DFT results

Calculations on antiperovskite La3AlN (Pm-3m) with vdW-DF-cx yield a mean density of states in a window of roughly ±0.4 eV centred on E_F of 0.582 states/eV per atom.

With MACE-MPA-0 (machine-learned potential), we obtain for tetragonal NiPt5Fe2 (I4/mmm) ((001) biaxial strain, ε = -3.6%) (remark: without LO-TO splitting) a highest optical phonon frequency at Γ of 245 cm⁻¹.

Calculations on rhombohedral ordered In1.5Al0.5Te3 (R3) with r2SCAN yield a lowest ω_opt(Γ) (< 0 if imaginary) of 38.52 cm⁻¹.

With HSE12s, we obtain for rhombohedral BaMgAg2 (R-3m) a mean density of states in a window of roughly ±0.2 eV centred on E_F of 0.499 states/eV per atom and an average v_F of 6.759 10⁵ m/s.

Calculations on rhombohedral ordered Sn0.4Si0.1Ge0.5 (R3m) with rev-vdW-DF2 yield a mean density of states in a window of roughly ±0.4 eV centred on E_F of 0.102 states/eV per atom and an energy of mixing ΔE_mix (reference states: Sn2Si3 and Sn2Ge3, both in space group R3m) of 5.330 meV/atom.

With PBEsol, we obtain for monoclinic CaTi2S5 (C2) a calculated bandgap of 0.00 eV.

Calculations on Nb3V2Zn (Cmmm) with HSE03 (remark: doubtful: it relaxed to a cell whose proportions differ from the given one's by over 8%) yield a mean density of states in a window of roughly ±0.4 eV centred on E_F of 0.848 states/eV per atom, a largest normal-mode wavenumber at the simulation cell's Brillouin-zone center of 274.3 cm⁻¹ and an energy of mixing ΔE_mix (reference states: V5Zn and Nb5Zn, both in space group Cmmm) of 22.79 meV/atom.

With r2SCAN, we obtain for tetragonal Ag2CuSiTe4 (I-42m) (+2% uniaxial strain parallel to [001]) an a-axis lattice constant of 5.886 angstrom, a lattice constant c of 13.29 angstrom, a crystallographic density D_x of 5.900 g/cm^3, a mean distance to the closest neighbouring atom of 2.610 angstrom, a distance from silicon to the closest atom in its first coordination shell of 2.555 angstrom and a longest Si bond length in the first coordination shell of 2.555 angstrom.

With HSE06, we obtain for monoclinic YInGe2O7 (C2) ((001) biaxial strain, ε = +1%) a calculated bandgap of 4.67 eV.

Calculations on trigonal Sc3C2 (P-3m1) with rev-vdW-DF2 (remark: without LO-TO splitting) yield a highest optical phonon frequency at Γ of 589 cm⁻¹.

With LDA, we obtain for cubic LiCu2Si (Fm-3m) (at 10 gigapascals) (remark: without LO-TO splitting) a highest optical phonon frequency at Γ of 501 cm⁻¹.

With rSCAN, we obtain for TiCu2 (P6/mmm) an E_form of -0.10 eV atom⁻¹.